## dried amorphous SiO2, with strained, exposed Si and 1.4 free OH per nm², reaction MoO2Cl2 → MoO2Cl2* (in which the surface's O-Si bond parts) at a full inhibitor layer of aniline (bound by aniline → C6H6N* + H*; 1.4 per nm²), less one molecule per cell,, 1.45 nm² cell
optB88-vdW//r2SCAN+rVV10 results
remark: not checked against measurements; one patch of a glass that a learned potential made; the slab has a lower form
reaction energy with the products still adsorbed, referenced to the separated reactants: -1.98 eV

## reaction RuCp2* + H* → Ru(Cp)* + CpH* on Ru(10-15)
optB88-vdW//rev-vdW-DF2 results
remark: this method puts whole depositions too far uphill
reaction energy with each species adsorbed separately: -1.35 eV

## clean TiN(100), reaction aniline → C6H6N* + H* (by C-H scission, with the H going to the surface's N), A = 1.16 nm² per cell
rev-vdW-DF2//r2SCAN+rVV10 results
remark: not checked against measurements
reaction energy with the products still adsorbed, referenced to the separated reactants: 0.19 eV

## bare (110) face of tungsten, reaction [C2H5O]* + HfCp2Me2 → Me* + [C2H5O]Hf(C5H5)2Me (HfCp2Me2 = bis(cyclopentadienyl)dimethylhafnium) at a full inhibitor layer of ethanol (bound by EtOH → C2H5O* + ½ H2; 6.7 per nm²), A = 1.48 nm² per cell
rev-vdW-DF2//r2SCAN+rVV10 results
remark: not checked against measurements; the separated products may be too high
reaction energy from the separated reactants to the separated products: 0.45 eV

## decomposition CH<sub>3</sub>CH* → CH<sub>2</sub>CH* + H* over Si-terminated IrSi(011), indexed with b < a < c
r2SCAN+rVV10//rev-vdW-DF2 results
remark: not checked against measurements
reaction energy with each species adsorbed separately: -0.04 eV

## the reaction NHN* → N2* + H* on Mo(110)
r2SCAN+rVV10//rev-vdW-DF2 results
remark: not checked against measurements
reaction energy with each species adsorbed separately: -0.46 eV

## surface reaction MoO(NH)Cl<sub>2</sub>(ads) → MoOCl<sub>2</sub>(ads) + NH(ads) on Mo/N-terminated β-Mo<sub>2</sub>N(001)
r2SCAN+rVV10//rev-vdW-DF2 results
remark: this method puts whole depositions too far uphill
reaction energy with each species adsorbed separately: 0.53 eV

## splitting of an adsorbed Si<sub>2</sub>Cl<sub>6</sub> molecule into 2 SiCl<sub>3</sub> adspecies on Co/Si-terminated CoSi(100)
optB88-vdW//rev-vdW-DF2 results
remark: not checked against measurements
reaction energy with each species adsorbed separately: -1.20 eV